Simulation summary

Task: estimate the r²SCAN+rVV10 result for Ta$_2$Te$_5$ (space group #12).
Answer: average volume per atom 27 Å³/atom

Q: What does the learned potential PET-MAD, at its own relaxed structure and not DFT's give for Ti$_2$Zn$_5$Si (space group #55)?
A: The mean atomic volume of the MLFF-optimized structure is 14.29 Å³/atom, the MLFF-predicted E$_{form}$ after MLFF relaxation is -0.342 eV/atom and the MLIP energy above competing phases (MLIP-relaxed structures) is 2 meV per atom.

Q: What does PET-MAD, harmonic, on a structure that the potential relaxed and DFT didn't give for LuGa3O6 (space group P2/m)?
A: The wavenumber of the lowest-lying q = 0 optical phonon computed with an ML potential (negative for an unstable mode) is 75 cm^-1, the ML-potential frequency of the top Gamma-point phonon excluding the LO shift is 730 cm^-1, the MLIP-predicted frequency of the softest cell-doubling mode (negative for an unstable mode) is 30 cm^-1, the frequency of the most unstable phonon mode with a machine-learned interatomic potential (negative, or 0 if all modes are stable) is 0 cm^-1, the highest phonon frequency from a machine-learned interatomic potential is 751 cm^-1 and the mean phonon frequency ⟨ω⟩ (MLIP) is 361 cm^-1.

Q: What does r2SCAN meta-GGA give for Sc$_2$ZrCoPd$_8$ (space group #123)?
A: The bulk modulus B is 160 GPa.

Q: What does r²SCAN+rVV10 give for BiSb$_2$Se$_5$ (space group #12)?
A: The ρ$_{calc}$ is 5.97 g/cm³, the energy above the lowest-energy combination of other phases is 53 meV per atom and the cohesive energy E$_c$ is 2.97 eV/atom.

Q: What does r2SCAN meta-GGA give for ScCr$_2$Zn (space group #51)?
A: The ρ$_{calc}$ is 5.62 g/cm³, the energy above the lowest-energy combination of other phases is 106 meV per atom, the cohesive energy E$_c$ is 3.22 eV/atom and the density of states at the Fermi level is 0.50 per eV per atom.

Task: estimate the r²SCAN+rVV10 result for YHfSnN$_3$ (space group #12).
Answer: average volume per atom 17 Å³/atom

Task: estimate the rev-vdW-DF2 result for S (space group P21).
Answer: magnetic moment 0.0 μ_B/atom

Task: estimate the HSE06 hybrid DFT result for MoSbO4 (space group P-421m).
Answer: computed electronic band gap 1.7 eV

Task: estimate the BEEF-vdW result for TiW (space group #227).
Answer: average volume per atom 16 Å³/atom

Q: What does r²SCAN+rVV10 give for GaS2 (space group Cc)?
A: The computed min. direct gap is 2.19 eV.

Task: estimate the r2SCAN meta-GGA result for Ga$_4$O$_5$ (space group #166).
Answer: average volume per atom 12 Å³/atom